Calculated properties

Q: What does DFT (r2SCAN) give for Zr2WRu3Si3 (Amm2) (-3% isotropic strain within the (001) plane)?
A: The first-shell Si bond distance (max.) is 2.753 angstrom and the ε⊥ (normal to the (001) plane) is 2.744 %.

Q: What does DFT (r2SCAN) give for SnGeSi4C4 (Cm) (at 12 GPa)?
A: The first-shell Si bond distance (max.) is 1.907 angstrom and the change in cell volume is -6.190 %.